Calculated properties

* CoB2F8 in C2/c, monoclinic: r2SCAN+U+rVV10 mean Bader charge (Co) 1.58 e, mean Bader charge (B) 2.52 e, mean Bader charge (F) -0.83 e
* C12H16N4NiO4S in C2/c, monoclinic: r2SCAN+rVV10 energy above hull 155 meV/atom, cohesive energy 4.76 eV/atom, density 1.74 g/cm³
* VO(AsO4) in Cc: r2SCAN shifted to the HSE06 gap refractive index at 589 nm (at 26° from c) 2.10, refractive index at 589 nm (at 53° from a) 2.16, refractive index at 589 nm (along b) 2.17
* Sc12Ni5Ga intermetallic in Immm, orthorhombic: DFT-r2SCAN volume 19.2 Å³ per atom
* YAuAl2 in Cmcm: DFT-r2SCAN bulk modulus 104 GPa
* CrCo5Ir6 intermetallic in Immm, orthorhombic, 193Ir nuclear gamma resonance (NGR) spectrum: DFT-r2SCAN mean isomer shift against Ir metal 0.65 mm/s
* TiLaSbO6 in Pna21, orthorhombic: DFT-r2SCAN r2SCAN gap without the coupling 3.20 eV
* Na6WO6 in R-3: r2SCAN shifted to the HSE06 gap refractive index at long wavelengths 1.81, electronic permittivity 3.27, refractive index at 589 nm 1.86, birefringence at long wavelengths 0.038, birefringence at 589 nm 0.044, Abbe number 22